Formula & Symmetry & System & Functional & Result \\
\hline
ZrTiO$_4$ & I$\bar{4}$m2, #119 & - & rigid-ion Morse (force field) & frequency of the lowest Γ-point optical mode (negative values denote imaginary frequencies) 210.4 cm-1 \\
LuAgNF & R3m & - & PET-MAD-S 1.6+D3(BJ) (machine-learned potential) & frequency of the lowest Γ-point optical mode (negative values denote imaginary frequencies) 54.77 cm-1 \\
FeRhPdNi & Pmmm, #47 & - & PET-OMat-S (machine-learned potential) & frequency of the lowest Γ-point optical mode (negative values denote imaginary frequencies) 132.1 cm-1 \\
ZrGe3Si2N8 & Pm & - & MACE-MPA-0 (machine-learned potential) & frequency of the lowest Γ-point optical mode (negative values denote imaginary frequencies) 64.99 cm-1 \\
AlB6N4P3 & Cm & - & GFN1-xTB (tight binding) & frequency of the lowest Γ-point optical mode (negative values denote imaginary frequencies) 86.22 cm-1 \\
WTaCSi & R3m, #160 & - & PET-OMAD-S (machine-learned potential) & frequency of the lowest Γ-point optical mode (negative values denote imaginary frequencies) 105.2 cm-1 \\
PdRuGe & P6$_3$/mmc, #194 & - & MACE-MPA-0 (machine-learned potential) & frequency of the lowest Γ-point optical mode (negative values denote imaginary frequencies) 69.32 cm-1 \\
dolomite-type BaB$_2$TiO$_6$ & R$\bar{3}$, #148 & +1% uniaxial strain along [0001] & DFT-PBEsol & frequency of the lowest Γ-point optical mode (negative values denote imaginary frequencies) 84.11 cm-1; ε$_∞$ (isotropic average) 4.165; long-wavelength refractive index n$_∞$ averaged over polarisation directions 2.041; birefringence (n$_e$ − n$_o$) -0.257 \\